Formula & Space group & System & Functional & Remark & Result & expt. \\
\hline
ordered Cd$_{0.6}$Hg$_{0.4}$Se$_{0.2}$Te$_{0.8}$ & R3m, no. 160 & - & TASK & - & effective mass of electrons 0.06 m₀ & - \\
Zr$_{3}$S$_{4}$Te$_{2}$ & P3m1, no. 156 & - & r2SCAN+D3(BJ) & without LO-TO splitting & highest Γ-point phonon frequency 328 cm⁻¹ & - \\
Li$_{3}$SbTe$_{4}$ & I$\bar{4}$2m, no. 121 & - & PET-MAD-S 1.6 (machine-learned potential) & - & volume per atom 32.0 A^3/atom & - \\
A15 V$_{3}$Ir & - & +3% uniaxial strain along [001] & r2SCAN+SOC & - & D(E) averaged from about 0.2 eV below to about 0.2 eV above E$_{F}$ 0.551 states/eV per atom; energy relative to the unstrained structure 15.05 meV atom⁻¹; longitudinal stress in uniaxial tension (+) or compression (−) 11.68 GPa & - \\
Mg$_{2}$TaO$_{3}$ & P$\bar{3}$m1, no. 164 & - & DFT-HSE06 & doubtful: a missing or small moment may come from starting with too little spin, or none & theoretical energy gap 0.00 eV & - \\
La3LuSe4F4 & Imm2 & - & DFT-PBEsol & - & volume per atom 24.6 A^3/atom & - \\
Sr$_{2}$ZnO$_{2}$Cl$_{2}$ & I4/mmm, no. 139 & - & DFT-PBEsol & without LO-TO splitting & highest Γ-point phonon frequency 502 cm⁻¹ & - \\
Ga$_{2}$Al$_{3}$N$_{3}$P$_{2}$ & R3m, no. 160 & at 5 GPa & DFT-PBEsol & without LO-TO splitting & highest Γ-point phonon frequency 716 cm⁻¹ & - \\
SrPbF$_{6}$ & P312, no. 149 & - & MS2 & doubtful: it includes the strain energy of another functional's geometry & ΔH$_{f}$ -2.61 eV per atom & - \\
La$_{2}$GaAl$_{2}$Ge & P$\bar{6}$m2, no. 187 & -0.5% biaxial strain in the (0001) plane & mBEEF & - & D(E) averaged from about 0.2 eV below to about 0.2 eV above E$_{F}$ 0.406 states/eV per atom; direction-averaged in-plane stress σ$_{ip}$ (positive for tension) -0.927 GPa & - \\
V2Nb4C3 & P-3m1 & - & vdW-DF3-opt1 & doubtful & D(E) averaged from about 0.2 eV below to about 0.2 eV above E$_{F}$ 0.532 states/eV per atom & - \\
Y$_{2}$Ni$_{2}$Ga & Immm, no. 71 & -1.5% biaxial strain in the (001) plane & DFT-HSE06 & - & D(E) averaged from about 0.2 eV below to about 0.2 eV above E$_{F}$ 0.443 states/eV per atom; energy relative to the unstrained structure 4.780 meV atom⁻¹; direction-averaged in-plane stress σ$_{ip}$ (positive for tension) -2.756 GPa & - \\
gamma-InSe & - & - & evGW@r2SCAN & - & theoretical energy gap 1.54 eV & band gap = 1.32 eV (rhombohedral, indirect) \\
YInSSe & R3m, no. 160 & - & DFT-r2SCAN & - & wavenumber of the lowest-lying optical phonon at the Brillouin zone centre (negative if imaginary) 45.82 cm⁻¹ & - \\
In4GaP2Sb3 & R3m & +2.4% biaxial strain in the (0001) plane, other dimensions held & vdW-DF-cx & - & energy relative to the unstrained structure 12.19 meV atom⁻¹; direction-averaged in-plane stress σ$_{ip}$ (positive for tension) 2.506 GPa & - \\
Ca2InGaAs2 & P4mm & at 3 GPa & DFT-PBEsol & - & wavenumber of the lowest-lying optical phonon at the Brillouin zone centre (negative if imaginary) 47.07 cm⁻¹ & - \\